| crystal | system | method | total magnetic moment per atom [μB/atom] |
|---|---|---|---|
| C38-type manganese aluminum germanide | (100) face, 5.8 Å film | PBE | 0.91 |